DFT results

crystal & case & method & remark & result \\
\hline
substitutional Ag on Ti sites at the (113) twin boundary of C54-TiSi$_2$ & solute coverage of one atom per 0.72 nm², a < b < c setting & DFT (r2SCAN) & not checked against measurements & segregation energy from a substitutional site in bulk TiSi2 (negative if bound) (most stable site) -1.60 eV \\
C54 TiSi$_2$(001)/TiN(111) (N-terminated) coincidence interface with P at a substitutional Si site & on Si site 2.7 Å from the interface plane, solute coverage 1 atom/1.38 nm², coincidence of 7:19 surface cells, twist angle 4.2°, in-plane strain in TiN of -3.1% and -3.6%, axes ordered a < b < c & DFT (r2SCAN) & not checked against measurements; an idealized interface, with no sites tried inside the TiN; may depend strongly on the coverage & segregation energy from a substitutional site in bulk TiSi2 (negative if bound) 0.04 eV \\
Si→Ti substitution at the coincident-site-lattice interface of C54 TiSi$_2$(001) and 2H (wurtzite) AlN(000$\bar{1}$) with N termination & substituting for Si 1.1 Å from the interface plane, one antisite atom per 0.79 nm², matched at 4:9 surface cells, rotated by 0.1°, AlN strained by 2.5% and 1.9%, with a the shortest axis and c the longest & DFT (r2SCAN) & not checked against measurements; an idealized interface, with no sites tried inside the AlN; the antisite atom relaxes over 1 Å off that site & segregation energy from a substitutional site in bulk TiSi2 (negative if bound) -1.18 eV \\
W_Ti at the coincidence-site interface between C54 TiSi$_2$(001) and bcc-Ta(110) & solute areal density 1/(1.18 nm²), lattice-matched with 6:15 surface cells at a relative rotation of 10.7°, Ta lattice strained 1.6% and 0.2%, lattice parameters ordered a < b < c & DFT (r2SCAN) & not checked against measurements; an idealized interface, with no sites tried inside the Ta & segregation energy from a substitutional site in bulk TiSi2 (negative if bound) (most stable site) -0.07 eV \\
Mn in place of Ti at the coincidence-lattice heterointerface of C54 TiSi$_2$(001) and Ta-terminated WC-type TaN(0001) & area per solute 1.38 nm², commensurate at 7:19 surface cells, twist angle of 4.2°, in-plane strains of -1.2% and -1.8% in TaN, lattice axes labelled a < b < c & RPBE & not checked against measurements; an idealized interface, with no sites tried inside the TaN & segregation energy from a substitutional site in bulk TiSi2 (negative if bound) (most stable site) -0.67 eV \\